DFT results

A Ga atom (neighbours O at 1.86, 1.88, 1.89, 2.01 and 2.04 Å; nearest metal Ga at 2.84 Å; 4.55 Å from the defect) at an O vacancy (charge +1; the missing O was bonded to 1 Ga and 2 Zn; nearest metals Ga at 1.6 Å, Zn at 1.9 Å, Zn at 2.1 Å, Ga at 2.9 Å and Zn at 3.4 Å) in amorphous gallium-zinc oxide (1:2 Ga:Zn) was studied in HSE06 on r²SCAN geometries (remark: not checked against measurements; a learned potential made the glass; this method's Ga and In couplings were 30 to 70% too small in two measured radicals; the isotropic part lacks core polarization; this form is never the stable one in HSE06), where its Fermi contact term of the ⁶⁹Ga nucleus equals 64.5 MHz, its smallest-magnitude principal value of the ⁶⁹Ga hyperfine tensor equals 60.7 MHz, its ⁶⁹Ga HFC tensor principal value of intermediate magnitude equals 60.9 MHz and its ⁶⁹Ga hyperfine principal value (largest in magnitude) equals 72.0 MHz.
A Ga atom (neighbours O at 1.86, 1.90, 1.99, 2.11, 2.22 and 2.22 Å; nearest metal Ga at 2.89 Å; 5.14 Å from the defect) at an O vacancy holding one H (charge 0; as H on metal; the missing O was bonded to 3 Ga; nearest metals Ga at 2.0 Å, Ga at 2.0 Å, Ga at 2.1 Å, Ga at 3.2 Å and Ga at 3.4 Å) in amorphous gallium-zinc oxide (5:1 Ga:Zn) was studied in LAK on r²SCAN geometries (remark: not checked against measurements; a learned potential made the glass; it may ionize in a larger cell; the isotropic part lacks core polarization; this form is never the stable one in HSE06), where its Fermi contact term of the ⁶⁹Ga nucleus equals 177 MHz, its smallest-magnitude principal value of the ⁶⁹Ga hyperfine tensor equals 173 MHz, its ⁶⁹Ga HFC tensor principal value of intermediate magnitude equals 173 MHz and its ⁶⁹Ga hyperfine principal value (largest in magnitude) equals 184 MHz.
A Ga atom (neighbours O at 1.79, 1.81, 1.85 and 1.86 Å; nearest metal Ga at 3.16 Å; 2.74 Å from the defect) at an O vacancy holding one H (charge 0; as H on metal; the missing O was bonded to 3 Ga; nearest metals Ga at 1.6 Å, Ga at 2.2 Å, Ga at 2.6 Å, Ga at 2.8 Å and Ga at 3.1 Å) in amorphous indium-gallium oxide (1:2 In:Ga) was studied in r2SCAN (remark: not checked against measurements; a learned potential made the glass; this method's Ga and In couplings were 30 to 70% too small in two measured radicals; the isotropic part lacks core polarization; this form is never the stable one in HSE06), where its Fermi contact term of the ⁶⁹Ga nucleus equals -22.6 MHz, its smallest-magnitude principal value of the ⁶⁹Ga hyperfine tensor equals -22.1 MHz, its ⁶⁹Ga HFC tensor principal value of intermediate magnitude equals -22.3 MHz and its ⁶⁹Ga hyperfine principal value (largest in magnitude) equals -23.5 MHz.
A Ga atom (neighbours O at 1.84, 1.89 and 2.14 Å; H at 1.80 Å; nearest metal Zn at 2.70 Å; 1.8 Å from the defect) with the most spin in its sphere at an O vacancy holding one H (charge 0; as H on metal; the missing O was bonded to 2 Ga and 1 Zn; nearest metals Ga at 1.8 Å, Zn at 2.0 Å, Ga at 2.4 Å, Ga at 2.6 Å and Zn at 3.2 Å) in amorphous Ga-Zn oxide (Ga:Zn = 2:1) was studied in LAK on r²SCAN geometries (remark: not checked against measurements; a learned potential made the glass; it may ionize in a larger cell; the isotropic part lacks core polarization; this form is never the stable one in HSE06), where its Fermi contact term of the ⁶⁹Ga nucleus equals 2492 MHz, its smallest-magnitude principal value of the ⁶⁹Ga hyperfine tensor equals 2419 MHz, its ⁶⁹Ga HFC tensor principal value of intermediate magnitude equals 2427 MHz and its ⁶⁹Ga hyperfine principal value (largest in magnitude) equals 2630 MHz.
A Ga atom (neighbours O at 1.92, 1.96, 1.98 and 2.01 Å; nearest metal Ga at 2.91 Å; 2.07 Å from the defect) with the most spin in its sphere at an O vacancy holding one H (charge 0; as H on metal; the missing O was bonded to 2 Ga; nearest metals Ga at 1.7 Å, Ga at 2.1 Å, Ga at 2.7 Å, Zn at 2.8 Å and Zn at 3.1 Å) in non-crystalline In–Ga–Zn oxide with [In]:[Ga]:[Zn] = 1:4:1 was studied in r2SCAN (remark: not checked against measurements; a learned potential made the glass; it may ionize in a larger cell; this method's Ga and In couplings were 30 to 70% too small in two measured radicals; the isotropic part lacks core polarization; this form is never the stable one in HSE06), where its Fermi contact term of the ⁶⁹Ga nucleus equals 1523 MHz, its smallest-magnitude principal value of the ⁶⁹Ga hyperfine tensor equals 1471 MHz, its ⁶⁹Ga HFC tensor principal value of intermediate magnitude equals 1473 MHz and its ⁶⁹Ga hyperfine principal value (largest in magnitude) equals 1624 MHz.